* SrV3O7 (strontium vanadium oxide) (#62), (100) slab, outermost layer 2 O, subsurface O: r²SCAN+U change in distance of the outermost O atoms from the slab midplane on relaxation 0.10 Å
* Cs2NaInF6 (cesium sodium indium fluoride) (#225), (110) slab, outermost layer 2 F, subsurface Cs2NaInF2: r²SCAN change in distance of the outermost F atoms from the slab midplane on relaxation -0.16 Å
* SrSnSiS4 (#11), (011) slab, outermost layer SnS2, subsurface SrS: r²SCAN change in distance of the outermost Sn atoms from the slab midplane on relaxation -0.23 Å
* NdRu2Ge2 (neodymium ruthenium germanide) (#139), (001) slab, outermost layer half a plane of Nd, subsurface Ge: r²SCAN change in distance of the outermost Nd atoms from the slab midplane on relaxation -0.48 Å
* intermetallic Ta2NbW3Mo6 (#71), (100) slab, outermost layer Ta2NbW3Mo6, subsurface Ta2NbW3Mo6: r²SCAN change in distance of the outermost Mo atoms from the slab midplane on relaxation -0.04 Å, change in distance of the outermost W atoms from the slab midplane on relaxation -0.15 Å, change in distance of the outermost Ta atoms from the slab midplane on relaxation -0.03 Å, change in distance of the outermost Nb atoms from the slab midplane on relaxation 0.00 Å
* Ba4LaO5 (barium lanthanum oxide) (#79), (110) slab, outermost layer Ba, subsurface O: r²SCAN change in distance of the outermost Ba atoms from the slab midplane on relaxation 0.03 Å
* beta-Mo8O23, (001) slab, outermost layer half a plane of O, subsurface MoO, half a plane of O and 2 O: r²SCAN+U change in distance of the outermost O atoms from the slab midplane on relaxation -0.19 Å
* MgAgAu4 (C2/m), (010) surface, ending in 2 Au over MgAg: r²SCAN change in distance of the outermost Au atoms from the slab midplane on relaxation -0.09 Å
* monoclinic Dy2O3 (C2/m), (20-1) surface, ending in O over O and 2 Dy: r²SCAN change in distance of the outermost O atoms from the slab midplane on relaxation -0.08 Å
* Bi2(SeO3)2(SeO4) (#15), (100) slab, outermost layer O, subsurface O and Bi: r²SCAN change in distance of the outermost O atoms from the slab midplane on relaxation 0.01 Å
* Mn3B (manganese boride) (#63), (010) slab, outermost layer Mn, subsurface 2 Mn: r²SCAN change in distance of the outermost Mn atoms from the slab midplane on relaxation 0.00 Å
* BaMnS2 (barium manganese sulfide) (#63), (100) slab, outermost layer BaMnS2, subsurface BaMnS2: r²SCAN+rVV10 change in distance of the outermost Mn atoms from the slab midplane on relaxation -0.57 Å, change in distance of the outermost S atoms from the slab midplane on relaxation 0.09 Å, change in distance of the outermost Ba atoms from the slab midplane on relaxation -0.14 Å
* LaPd5Si2 (lanthanum palladium silicide) (#71), (100) slab, outermost layer LaPd5Si2, subsurface LaPd5Si2: r²SCAN change in distance of the outermost Pd atoms from the slab midplane on relaxation -0.12 Å, change in distance of the outermost La atoms from the slab midplane on relaxation -0.07 Å, change in distance of the outermost Si atoms from the slab midplane on relaxation 0.06 Å
* BaLaSi2 (Cmcm), (010) surface, ending in Ba over 2 Si: r²SCAN change in distance of the outermost Ba atoms from the slab midplane on relaxation -0.20 Å
* M'-type thulium orthotantalate, (001) slab, outermost layer half a plane of O, subsurface half a plane of O and O: r²SCAN change in distance of the outermost O atoms from the slab midplane on relaxation -0.33 Å
* LaSi3N5 (P212121), (010) surface, ending in La over N, Si and N: r²SCAN change in distance of the outermost La atoms from the slab midplane on relaxation -0.37 Å